Computed values

Crystal  Space group  System  Functional  Remark  Result  observed
Hf2CuGa  #225  -  PET-MAD-S 1.6 (machine-learned potential)  -  compression modulus 122 GPa  -
HfW5Ga2  P-4m2  -  HSE12s  doubtful  electronic DOS in a window of about ±0.2 eV centered on the Fermi energy 0.277 states/eV per atom  -
Hf2NbAs  #123  -  DFT-PBEsol  -  heat of formation -0.50 eV/atom  -
MgWO4  #14  -  r2SCAN+rVV10  -  heat of formation -2.52 eV/atom  MgWO4 (P2/c): formation enthalpy -345.2 kcal/mol (298 K)
CaZnGeSe4  #82  -  DFT (LDA)  -  hole effective mass (harmonic mean over directions) 1.094 m_e  -
In3AlSbAs3  #8  -  PBE0  -  calculated band gap 1.07 eV  -
Y2Zr2PbSb  Imma  -  DFT-r2SCAN  -  V/N 26.2 Å³/atom  -
YIn2GaN4  #25  -  DFT-HSE06  -  lowest ω_opt(Γ) (< 0 if imaginary) 96.86 cm⁻¹  -
Pb4HgS3Se2  #160  -  DFT-HSE06  -  D_calc 8.005 g/cm³; mean nearest-neighbour distance 2.893 Å; a 4.227 Å; unit-cell edge length c 51.62 Å; average distance from the Hg site to its 6 nearest neighbors 2.873 Å  -
CaMgSe2  #166  -  DFT-r2SCAN  -  Debye characteristic temperature from elastic data 354.8 K  -
RhRuAl2  #225  -  DFT (LDA)  -  V/N 12.9 Å³/atom  -
TiSiC2  #186  -  DFT-PBEsol  -  Debye characteristic temperature from elastic data 679.8 K  -
Cu5Sn2  #123  -  DFT-PBEsol  without LO-TO splitting  highest phonon wavenumber at q = 0 (without LO–TO splitting) 211 cm⁻¹  -
rock salt CdO  -  +2.4% biaxial strain in the (001) plane  DFT-HSE06  doubtful  calculated band gap 0.75 eV  unstrained CdO (Fm-3m): optical gap 2.1 eV (mostly optical values, may exceed electronic gap)
BaAu2HfSe3S  #1  -  DFT-PBEsol  -  εs 15.2  -
CaTe  #194  -  DFT (LDA)  -  calculated minimum direct band gap 1.708 eV  -
MgYNi2P2  #164  -  DFT-PBEsol  -  V/N 15.2 Å³/atom  -
Ba2InPO6  Fm-3m  +2.25% biaxial strain in the (001) plane, other dimensions held  DFT-PBEsol  -  lowest ω_opt(Γ) (< 0 if imaginary) 89.85 cm⁻¹  -
Zr2SnGeO8  Cmmm  -  DFT-PBEsol  -  compression modulus 207 GPa  -
YAlI4  #12  -  rVV10  -  calculated minimum direct band gap 0.604 eV  -
NbAsS  #71  +3% uniaxial strain along [001]  DFT-PBEsol  without LO-TO splitting  highest phonon wavenumber at q = 0 (without LO–TO splitting) 318 cm⁻¹  -
CoRh2Ni  I-4m2  -  SevenNet-l3i5 (machine-learned potential)  -  heat of formation 0.07 eV/atom  -
LaPtP  #194  on the lattice of LaPtAs  r2SCAN+SOC  -  electronic DOS in a window of about ±0.2 eV centered on the Fermi energy 0.254 states/eV per atom  -
Na2Pt2P2SO7  Cm  -  DFT-r2SCAN  -  average distance from S to its 2 nearest neighbors 2.142 Å; average distance from O to its 2 nearest neighbors 1.815 Å  -